First-principles data

Pd7Mn3 (#65), (511) surface plane / r²SCAN / vacuum work function: 4.7 eV
Al10Fe2U (#63) / r²SCAN / formation enthalpy: -0.2 eV atom⁻¹
InBiO2 (#166) / r2SCAN+rVV10 / mean atomic volume: 17 Å³/atom
diamond-cubic Ge (Fd-3m), (111) surface / r2SCAN+rVV10 / surface energy per unit area: 1.5 J/m²; vs experiment: surface energy = 1.1 J/m² ((111) face)
VMg2O4Br (#57) / DD-r2SCANH with spin-orbit coupling / excess of the smallest direct bandgap over the fundamental bandgap at the DD-r2SCANH level: 0.00 eV
NbAgCs2S4 (#70) / r²SCAN / high-frequency dielectric constant ε∞ (r2SCAN): 3.76
Tc4Fe3Ga2 (P-1), (001) surface / r²SCAN / surface energy per unit area: 2.3 J/m²
Pd4GeSi (Pnma), (210) surface / r²SCAN / surface energy per unit area: 1.4 J/m²
sodium selenite (#147) / r2SCAN+rVV10 / formation enthalpy: -1.6 eV atom⁻¹; vs experiment: Na2SeO3 (P21/c): formation enthalpy = -959 kJ/mol (298 K)
CsCl-type PdCa / r²SCAN / mass per unit volume: 5.65 g/cc / E_coh: 3.75 eV atom⁻¹ / total DOS at the Fermi energy: 0.325 per eV per atom
WTaLiO6 (#146), (01-15) surface plane / r2SCAN+rVV10 / surface energy per unit area: 1.3 J/m²
TbB (#63) / r2SCAN+D4 / formation enthalpy: -0.5 eV atom⁻¹